r2SCAN+rVV10 gives the reaction SiH2Br2(g) → SiH2Br* + Br* (dissociative adsorption) at the two atoms of one dimer (bare Si and bare Si) on otherwise Cl-covered Si(001)-2×1 (2.36 nm² cell) (remark: so low a frequency is only rough) an imaginary wavenumber of the transition state (lower limit) of 71 cm-1.

PBE0-D3(BJ)/SMD//B3LYP-D4 with 12 explicit outer waters gives the aqueous-phase conversion of [CeCl(H2O)7]³⁺ to [CeCl2(H2O)6]²⁺ by coordination of Cl⁻ and loss of H2O (remark: the same calculation in ωB97M-V/SMD missed its lab check; the method's mean absolute error on like measurements is 2.2 log units) a log K for binding at 25 °C of -0.5.

PBE0-D3(BJ)//ωB97X-D3(BJ) predicts that the gas-phase dissociative electron attachment e⁻ + GaMe2(NC4H8) → GaMe(NC4H8) + CH3⁻ (ligand: pyrrolidino) (remark: not checked against measurements) has a thermodynamic threshold (T = 0 K) of 3.26 eV.

PBEsol on r2SCAN+rVV10 geometries gives Zr_Ti substitutional defect at the 180° DW on (100) in tetragonal BaTiO3 (a, b lattice-matched to SrTiO3, defect charge 0 e, position (0.5, 0.5, 0.5) in fractions of the non-polar parent unit cell, 1 defect/65 Å² of domain wall) (remark: not checked against measurements) a trapping energy of the defect at the domain wall, positive if attractive of 0.026 eV and a magnitude of the energy change of the defect from one domain to the other of 0.000 eV.